1. rhombohedral Sn2Ga3 (space group R-3m): r2SCAN per-atom electron population of the occupied Sn(5p) states 2.3, occupied Sn 5p band center relative to the Fermi level -3.05 eV
2. monoclinic AuGeP (space group C2): r2SCAN elastic constant C44 73.5 GPa, elastic constant C55 75.7 GPa, elastic constant C66 29.2 GPa, elastic constant C15 -31.5 GPa, elastic constant C25 -1.9 GPa, elastic constant C35 -54.5 GPa
3. hexagonal SnZr6Sb2 (space group P-62m): r2SCAN (remark: metallic, and in good metals electrons carry most of the heat) ratio of bulk modulus to shear modulus 2.23, longitudinal wave speed cL 5.03 km s⁻¹, S-wave velocity VS 2.66 km s⁻¹, Debye sound velocity vD 2.98 km s⁻¹, Debye temperature 312 K, minimum lattice contribution to the thermal conductivity 0.71 W/(m·K)
4. orthorhombic VRb3O2S2 (space group Fmm2): r2SCAN+rVV10 E(VB) − E(VB−1) 0.19 eV
5. orthorhombic VSc3C4 (space group Immm): r2SCAN volume scaling exponent of the magnetic moment 3.85, modulus of hydrostatic compression 169 GPa
6. FrLiPbO3 (space group P21/m): r2SCAN hole effective mass at 4 degrees from the crystallographic c direction 1.9 m_0, hole effective mass along the b axis 3.7 m_0, effective hole mass along a direction tilted 4° from the normal to the b–c plane 25 m_0
7. L12 Au3Li: r2SCAN DOS at the Fermi level (SOC included) 0.29 per eV per atom
8. TiZn5 (space group Cmmm): r2SCAN shear elastic modulus 56.8 GPa, elastic modulus 144 GPa, Poisson's ratio (μ) 0.27, ρ 7.18 g cm⁻³, modulus of hydrostatic compression 104 GPa, universal elastic anisotropy index 0.55